First-principles data

ZrHf₇Si₈ in Pmmm, no. 47, 16 GPa; GGA-PBEsol; density of states within about 0.4 eV of the Fermi level: 0.407 states/eV per atom
LaCoAl₂ in Cmmm, no. 65, ε_biax = +2% in the (001) plane; GGA-PBE; longest distance from Al to its first shell of neighbours: 2.680 Å; strain normal to the (001) plane: -3.343 %
TaNbN₂ in P-3m1, no. 164; GGA-PBE; bulk modulus: 317 GPa
InAl₂P₃ in I-4m2, no. 119, lattice parameters set to InAl₂As₃ values; HSE06@PBE; calculated band gap: 2.29 eV
HgZn₂In in F-43m, no. 216; DFT-LDA; volume: 19.3 Å³/atom
TaNb2AsO10 in Pm, at 12 GPa; GGA-PBEsol; calculated smallest direct gap: 0.964 eV
Fe₂Pt₃Ni₃ in C2/m, no. 12, ε_biax = +1% in the (001) plane; GGA-PBE; density of states within about 0.2 eV of the Fermi level: 1.070 states/eV per atom; spin polarisation near the Fermi level: -56.07 %; largest spin moment on one atom: 2.828 μB; energy relative to the unstrained cell: 2.866 meV/atom; mean in-plane stress, positive in tension: 3.519 GPa
tetragonal germanium dioxide, ε_biax = -1.2% in the (001) plane; rigid-ion Morse (force field); energy relative to the unstrained cell: 4.422 meV/atom; mean in-plane stress, positive in tension: -6.435 GPa